{"compound": "HgIn2(P2S6)2", "space_group": "P2", "method": "r²SCAN+rVV10", "net moment [μB per atom]": 0.00}
{"compound": "MgTi5O10", "space_group": "P21/m", "method": "r2SCAN", "remark": "the magnetic order is undecided", "net moment [μB per atom]": 0.12}
{"compound": "KPb6MoS24", "space_group": "Pm, monoclinic", "method": "r²SCAN+rVV10", "net moment [μB per atom]": 0.04}
{"compound": "L12 ZrRh3", "space_group": "Pm-3m, cubic", "method": "r2SCAN", "net moment [μB per atom]": 0.00}
{"compound": "ordered Mg0.8Zn0.2O", "space_group": "I4/m, tetragonal", "method": "r²SCAN+rVV10", "net moment [μB per atom]": 0.00}
{"compound": "MoCd7As16", "space_group": "I222, orthorhombic", "method": "r2SCAN", "net moment [μB per atom]": 0.00}
{"compound": "Mn3O2(TeO3)2", "space_group": "C2/c, monoclinic", "method": "r²SCAN+U+rVV10", "remark": "the magnetic order is undecided", "net moment [μB per atom]": 0.23}
{"compound": "CuNbWO6", "space_group": "P-421m", "method": "r2SCAN", "net moment [μB per atom]": 0.00}
{"compound": "AcAl4", "space_group": "I4/mmm", "method": "PBEsol", "net moment [μB per atom]": 0.00}
{"compound": "SnV16S24", "space_group": "P-31m", "method": "r2SCAN", "remark": "the magnetic order is undecided", "net moment [μB per atom]": 0.09}
{"compound": "CaMgAlPN4", "space_group": "P31", "method": "r2SCAN", "net moment [μB per atom]": 0.00}
{"compound": "ZrAlSi", "space_group": "Cmcm, orthorhombic", "method": "r2SCAN", "net moment [μB per atom]": 0.00}
{"compound": "AgAlSeS", "space_group": "P1, triclinic", "method": "r²SCAN+rVV10", "net moment [μB per atom]": 0.00}
{"compound": "PbLuO2", "space_group": "R-3m, rhombohedral", "method": "r2SCAN", "net moment [μB per atom]": 0.00}
{"compound": "Sr3Ta4O12F2", "space_group": "R-3m, rhombohedral", "method": "r2SCAN", "net moment [μB per atom]": 0.00}
{"compound": "TaS2Cl2", "space_group": "P-1, triclinic", "method": "r2SCAN", "net moment [μB per atom]": 0.00}
{"compound": "B20 PdGa", "method": "r2SCAN", "net moment [μB per atom]": 0.00}
{"compound": "AgGaP2S6", "space_group": "C2, monoclinic", "method": "r²SCAN+rVV10", "net moment [μB per atom]": 0.00}
{"compound": "Co2Ga4O9", "space_group": "C2/m, monoclinic", "method": "r²SCAN+U", "net moment [μB per atom]": 0.00}
{"compound": "KRh4Zn2As2", "space_group": "P4/mmm", "method": "r2SCAN", "net moment [μB per atom]": 0.00}
{"compound": "Ag3NbSe2S2", "space_group": "F-43m", "method": "HSE06", "net moment [μB per atom]": 0.00}
{"compound": "Cd21Se22S", "space_group": "P-1, triclinic", "method": "HSE06", "net moment [μB per atom]": 0.00}
{"compound": "Na2PdPtIn", "space_group": "P2/m, monoclinic", "method": "r²SCAN+rVV10", "net moment [μB per atom]": 0.00}
{"compound": "MgPt8", "space_group": "I4/mmm, tetragonal", "method": "r2SCAN", "net moment [μB per atom]": 0.00}
{"compound": "CoNiZnGa5", "space_group": "Pmn2_1, orthorhombic", "method": "r²SCAN+rVV10", "net moment [μB per atom]": 0.00}
{"compound": "KScTe2", "space_group": "I4/mcm, tetragonal", "method": "r2SCAN", "net moment [μB per atom]": 0.00}
{"compound": "Ni3InSnS2", "space_group": "P2/m, monoclinic", "method": "r2SCAN", "net moment [μB per atom]": 0.00}
{"compound": "chalcopyrite CuGaTe2", "space_group": "I-42d", "method": "r²SCAN+rVV10", "net moment [μB per atom]": 0.00}
{"compound": "Hg2ZnBr2Cl2", "space_group": "C2, monoclinic", "method": "r²SCAN+rVV10", "net moment [μB per atom]": 0.00}
{"compound": "Ba24PbTh7S56", "space_group": "Amm2, orthorhombic", "method": "r²SCAN+rVV10", "net moment [μB per atom]": 0.00}
{"compound": "YMgAlGeO6", "space_group": "Ibca, orthorhombic", "method": "r2SCAN", "net moment [μB per atom]": 0.00}
{"compound": "Al9O12(AsO4)", "space_group": "P3, trigonal", "method": "r2SCAN", "net moment [μB per atom]": 0.00}